r2SCAN predicts that a N-on-Ga antisite defect (N_Ga) in wurtzite GaN (in the q = +2 charge state) has a Ga Bader charge averaged over 4 atoms located 3.2 Å from the center of the defect of 1.60 e, a QTAIM charge of a single N atom 3.2 Å away from the defect centre of -1.60 e, a N Bader charge averaged over 2 atoms located 3.3 Å from the center of the defect of -1.59 e and a QTAIM charge of a single Ga atom 3.7 Å away from the defect centre of 1.54 e.
transition-state theory on r2SCAN+rVV10 predicts that the etch step (*O)3Si(OH) + HI(g) → (*O)3SiI + H2O(g) (HI replacing OH) on hydroxylated α-cristobalite SiO₂(101) with 4.9 single silanols per nm² (surface area of 1.63 nm² per cell) (remark: this method missed its lab check on barriers) has a log10 of the reaction rate per free site (s⁻¹) from the gas at 1 Torr and 25 °C of -11.4, a log10 of the reaction rate per free site (s⁻¹) from the gas at 1 Torr and 250 °C of -5.7, a log10 of the reaction rate per free site (s⁻¹) from the gas at 1 Torr and 600 °C of -2.6, a log10 k (k in s⁻¹) at 25 °C, starting from the adsorbed state of -5.5, a log10 k (k in s⁻¹) at 250 °C, starting from the adsorbed state of 2.1 and a log10 k (k in s⁻¹) at 600 °C, starting from the adsorbed state of 6.1.
rev-vdW-DF2//r2SCAN+rVV10 gives (2,4-dimethylpentadienyl)(ethylcyclopentadienyl)ruthenium adsorbed on a full inhibitor layer of butylphosphonic acid (bound by BuPO3H2 → PC4H10O3* + ½ H2; 5.6 per nm²), less one molecule per cell, on pristine TiN(100) (A = 1.78 nm² per cell) (remark: not checked against measurements) a molecular adsorption energy (negative if bound) of -0.61 eV.
PBEsol on r2SCAN+rVV10 geometries gives La_Hf at the 180° domain wall on (110) in polar orthorhombic Hf₀.₅Zr₀.₅O₂ (space group Pca2_1) (with the tetragonal pattern reversed and the polar layers in register, cations ordered in planes that alternate along c, charge -1, defect at (0, 0, 0) of the non-polar parent's cell, one defect per 74 Å² of wall, wall moving with oxygen crossing the cation plane) (remark: not checked against measurements; depends on the cell's width) a barrier to domain-wall motion in the defect-free reference, same wall area of 0.256 eV.
optB88-vdW//rev-vdW-DF2 gives the surface reaction AlH(CH₃)I_ads → AlHI_ads + CH₃_ads on Al₃Ti(110), Al termination (remark: this method puts whole depositions too far uphill) an energy of reaction with all species adsorbed separately of 0.43 eV.
B3LYP-D4/C-PCM with no outer waters predicts that [PtCl(OH)(H₂O)₂](aq) (square-planar geometry, singlet state) has a harmonic frequency of the highest-energy normal mode of 3778 cm⁻¹.
r2SCAN+rVV10 gives a free-standing (210) film of 5 cation layers cut from antipolar orthorhombic (Pbca) Hf0.5Zr0.5O2 (indexed on a 10.0 × 5.2 × 5.1 Å cell, Hf and Zr in alternate planes, bare) (remark: not checked against measurements; the k-mesh can miss a band edge) an IP (surface with the higher vacuum level) of 5.56 eV, an ionization potential (IP) at the face with the lower vacuum level of 5.37 eV, an electron affinity referenced to the higher of the slab's two vacuum levels of 1.97 eV, an E_EA on the low-vacuum-level side of the slab of 1.78 eV and a calculated band-gap energy (counting any surface states) of 3.6 eV.
PBEsol gives interstitial O in a stack of orthorhombic Hf0.5Zr0.5O2 between TiN(111) electrodes (1.4 Å from the outermost electrode layer at interface 1, areal density 6.3×10¹³ cm⁻²) (remark: one site in one model; not checked against measurements) a formation energy with E_F at the electrode Fermi level, relative to O₂ molecules of -5.49 eV.
PBE0-D3(BJ)//ωB97X-D3(BJ) predicts that the gas-phase dissociative electron attachment e⁻ + SiF2(OEt) → SiF(OEt)⁻ + F (remark: not checked against measurements) has an E_th (thermochemical, 0 K) of 4.38 eV.
RPBE on rescaled rev-vdW-DF2 geometries predicts that I substituting for one Ti atom at a depth of 4.5 Å in Ti(0001) (remark: the same calculation in rev-vdW-DF2 missed its lab check on pure metals; magnetic, but relaxed without spin) has a substitution energy ΔE_sub (I source: HI gas minus 0.5 H₂, Ti sink: solid Ti) of 1.08 eV.
rev-vdW-DF2 gives a 6-atom Cu cluster on bare InP(110) (lowest form found, unreacted with the surface) (remark: the same calculation in r2SCAN+rVV10 missed its lab check; may include a change of the surface itself; an atom lies within the surface; rests on an intact structure that is metastable against reacting with the surface) an excess energy per atom relative to the bulk metal of 0.73 eV, a binding energy per atom relative to free atoms (positive = bound) of 2.87 eV, an E_4 + E_2 − E_N (adsorbed clusters, N the total number of atoms) of -0.02 eV and an E_3 + E_3 − E_N (adsorbed clusters, N the total number of atoms) of 0.58 eV.
ωB97M-V//ωB97X-D3(BJ) gives gaseous MoHI3 (remark: the singlet is spin-contaminated, so the true gap may be twice this) a singlet energy relative to the triplet of 38.3 kJ mol⁻¹.
transition-state theory on rev-vdW-DF2//r2SCAN+rVV10 gives the reaction O-H* + MoOCl4 → O-MoOCl3* + HCl at a full inhibitor layer of bis(dimethylamino)dimethylsilane (bound by SiMe2(NMe2)2 + H* → SiC4H12N* + C2H7N; 1.8 per nm²) on amorphous Al2O3 with 7.2 OH per nm² (1.11 nm² cell, gas at 10 Pa) (remark: not checked against measurements; from a constrained structure, not a true saddle; one patch of a glass that a learned potential made; the products lie above the transition state; the slab has a lower form; with estimated vibrations) a log10[k(400 °C)/s⁻¹] for the adsorbed precursor state reacting of 11.2 and a log10 of the fraction of impinging molecules that react at 400 °C of -1.5.
RPBE//rev-vdW-DF2 predicts that OH* + * → H* + O* on Ni/Si-terminated NiSi(111), with * a surface site (remark: not checked against measurements) has an energy of reaction with all species adsorbed separately of -0.35 eV.
LAK + Landauer transport predicts that Zn substituting for Al at the Σ3 (112)[1-10] symmetric tilt grain boundary in CsCl-type RuAl (4.59 solute atoms per nm²) (remark: the same calculation in r2SCAN missed its lab check on pure metals' clean boundaries; may not be converged) has an excess specific resistance relative to the clean boundary of 0.126 fΩ m², an area-specific resistance of 0.823 fΩ m², an average reflection probability R of 52.9 % and an area-normalised Landauer conductance, G/A of 0.6432 ×10¹⁵ S/m².
r2SCAN gives cleavage fracture along a (111) sheet of H_i defects in Si (Fd-3m, #227) (H areal density 1.95 nm⁻², i.e. 1 per 4 in-plane primitive cells, uncharged cell, interlayer spacing 2.36 Å at the cut) (remark: may be of another magnetic state; on a k-mesh that may miss the band edges) a calculated band gap at a rigid opening of 0.25 Å of 0.00 eV, a calculated band gap at a rigid opening of 0.45 Å of 0.00 eV, a calculated band gap at a rigid opening of 0.55 Å of 0.00 eV, a calculated band gap at a rigid opening of 0.65 Å of 0.14 eV, a calculated band gap at a rigid opening of 0.9 Å of 0.23 eV and a calculated band gap at a rigid opening of 1.4 Å of 0.00 eV.